{"formula": "Pt(CH3C(O)CHC(CH2)O)(acac) adsorbed on Si-terminated PtSi(011) (axes b < a < c)", "case": "acac: acetylacetonate", "xc": "rev-vdW-DF2", "shortest bond from adsorbate Pt to surface Si [Å]": 2.20, "shortest bond from adsorbate Pt to surface Pt [Å]": 2.71, "shortest bond from adsorbate C to surface Si [Å]": 1.95, "shortest bond from adsorbate O to surface Si [Å]": 1.69, "longest C-C bond length within the adsorbate [Å]": 1.50, "longest Pt-O bond length within the adsorbate [Å]": 2.19}